Computed values

We ran PBEsol on ordered Ga₀.₇₅Al₀.₂₅P₀.₅As₀.₅ (R3m, No. 160) (+2% biaxial strain in the (11-20) plane) and found that its V/N is 22 Å3/atom.

When ordered Mg₀.₅Zn₀.₅S₀.₂₅Se₀.₇₅ (P3m1, No. 156) (-2% uniaxial strain along [11-20]) is calculated with r²SCAN, the V/N is 23 Å3/atom.

When SnGeSe2 (Cm) is calculated with LDA, the V/N is 28 Å3/atom.

We ran PBEsol+D3 on MgZn₅ (P6̄m2, No. 187) and found that its V/N is 15 Å3/atom.

When CsNaLiTaS₄ (I4̄, No. 82) (at 1 GPa) is calculated with r²SCAN+D3(BJ)+SOC, the V/N is 26 Å3/atom.

When CaLaAl₂Si₂ (P3̄m1, No. 164) is calculated with LAK, the V/N is 23 Å3/atom.

We ran HSE06 on CsSnGaF₆ (P1, No. 1) and found that its V/N is 19 Å3/atom.

When Ag₂CdSnS₄ (I4̄2m, No. 121) is calculated with PBEsol, the V/N is 24 Å3/atom.

We ran PBEsol on RbCdSbBr₆ (P312, No. 149) and found that its V/N is 37 Å3/atom.

When Hf₂TiGeO₈ (Cmm2, No. 35) is calculated with PET-OMat-S (machine-learned potential), the V/N is 11 Å3/atom.

When Sc₅YN₆ (Pmmm, No. 47) is calculated with PET-OMAD-S (machine-learned potential), the V/N is 12 Å3/atom.

We ran HSE06 on ordered SnPbS₀.₅Se₁.₅ (R3m, No. 160) and found that its V/N is 28 Å3/atom.